AMSET without the carriers' screening of phonons (r2SCAN's bands fitted to HSE06's, with spin-orbit coupling) predicts that InGaTeSe (R3m) (temperature: 300, bands: hse06, carriers: electrons, doping: 19) has a μ_n at 300 K from AMSET of 251 cm² V⁻¹ s⁻¹, a μ_e (AMSET, 300 K, second-best axis) of 242 cm² V⁻¹ s⁻¹, a POP share of the total electron scattering rate at 300 K (pure crystal) of 91 %, a Fröhlich scattering rate for electrons in the pristine material at 300 K of 24.6 per ps, a μ_n from AMSET at 300 K and 10¹⁹ electrons/cm³ of 149 cm² V⁻¹ s⁻¹ and an electrical conductivity at an electron concentration of 10¹⁹ cm⁻³ and 300 K (AMSET) of 239 S/cm.
AMSET without the carriers' screening of phonons (r2SCAN's bands fitted to HSE06's, with spin-orbit coupling) predicts that Ra2SiSb4 (I-42d) (temperature: 300, bands: hse06, carriers: electrons, doping: 19) has a μ_n at 300 K from AMSET of 40 cm² V⁻¹ s⁻¹, a μ_e (AMSET, 300 K, second-best axis) of 37 cm² V⁻¹ s⁻¹, a POP share of the total electron scattering rate at 300 K (pure crystal) of 99 %, a Fröhlich scattering rate for electrons in the pristine material at 300 K of 79.0 per ps, a μ_n from AMSET at 300 K and 10¹⁹ electrons/cm³ of 36 cm² V⁻¹ s⁻¹ and an electrical conductivity at an electron concentration of 10¹⁹ cm⁻³ and 300 K (AMSET) of 57 S/cm.
AMSET without the carriers' screening of phonons (r2SCAN's bands fitted to HSE06's, with spin-orbit coupling) gives rocksalt CaPo (temperature: 300, bands: hse06, carriers: electrons, doping: 19) a μ_n at 300 K from AMSET of 66 cm² V⁻¹ s⁻¹, a μ_e (AMSET, 300 K, second-best axis) of 66 cm² V⁻¹ s⁻¹, a POP share of the total electron scattering rate at 300 K (pure crystal) of 98 %, a Fröhlich scattering rate for electrons in the pristine material at 300 K of 76.8 per ps, a μ_n from AMSET at 300 K and 10¹⁹ electrons/cm³ of 50 cm² V⁻¹ s⁻¹ and an electrical conductivity at an electron concentration of 10¹⁹ cm⁻³ and 300 K (AMSET) of 80 S/cm.
AMSET without the carriers' screening of phonons (r2SCAN's bands fitted to HSE06's, with spin-orbit coupling) gives Ag2CdGeTe4 (I-4) (temperature: 300, bands: hse06, carriers: electrons, doping: 19) a μ_n at 300 K from AMSET of 1315 cm² V⁻¹ s⁻¹, a μ_e (AMSET, 300 K, second-best axis) of 1227 cm² V⁻¹ s⁻¹, a POP share of the total electron scattering rate at 300 K (pure crystal) of 92 %, a Fröhlich scattering rate for electrons in the pristine material at 300 K of 10.0 per ps, a μ_n from AMSET at 300 K and 10¹⁹ electrons/cm³ of 350 cm² V⁻¹ s⁻¹ and an electrical conductivity at an electron concentration of 10¹⁹ cm⁻³ and 300 K (AMSET) of 561 S/cm.
AMSET without the carriers' screening of phonons (r2SCAN's bands fitted to HSE06's, with spin-orbit coupling) gives Sr2CuBi (Fm-3m) (temperature: 300, bands: hse06, carriers: electrons, doping: 19) a μ_n at 300 K from AMSET of 915 cm² V⁻¹ s⁻¹, a μ_e (AMSET, 300 K, second-best axis) of 915 cm² V⁻¹ s⁻¹, a POP share of the total electron scattering rate at 300 K (pure crystal) of 86 %, a Fröhlich scattering rate for electrons in the pristine material at 300 K of 10.2 per ps, a μ_n from AMSET at 300 K and 10¹⁹ electrons/cm³ of 666 cm² V⁻¹ s⁻¹ and an electrical conductivity at an electron concentration of 10¹⁹ cm⁻³ and 300 K (AMSET) of 1068 S/cm.
AMSET without the carriers' screening of phonons (r2SCAN's bands fitted to HSE06's, with spin-orbit coupling) predicts that HgTe4 (P3_121) (temperature: 300, bands: hse06, carriers: electrons, doping: 19) has a μ_n at 300 K from AMSET of 46 cm² V⁻¹ s⁻¹, a μ_e (AMSET, 300 K, second-best axis) of 59 cm² V⁻¹ s⁻¹, a POP share of the total electron scattering rate at 300 K (pure crystal) of 91 %, a Fröhlich scattering rate for electrons in the pristine material at 300 K of 46.4 per ps, a μ_n from AMSET at 300 K and 10¹⁹ electrons/cm³ of 41 cm² V⁻¹ s⁻¹ and an electrical conductivity at an electron concentration of 10¹⁹ cm⁻³ and 300 K (AMSET) of 66 S/cm.
AMSET without the carriers' screening of phonons (r2SCAN's bands fitted to HSE06's, with spin-orbit coupling) gives RbZr2N3 (P-3m1) (temperature: 300, bands: hse06, carriers: electrons, doping: 19) a μ_n at 300 K from AMSET of 93 cm² V⁻¹ s⁻¹, a μ_e (AMSET, 300 K, second-best axis) of 89 cm² V⁻¹ s⁻¹, a POP share of the total electron scattering rate at 300 K (pure crystal) of 97 %, a Fröhlich scattering rate for electrons in the pristine material at 300 K of 36.4 per ps, a μ_n from AMSET at 300 K and 10¹⁹ electrons/cm³ of 66 cm² V⁻¹ s⁻¹ and an electrical conductivity at an electron concentration of 10¹⁹ cm⁻³ and 300 K (AMSET) of 106 S/cm.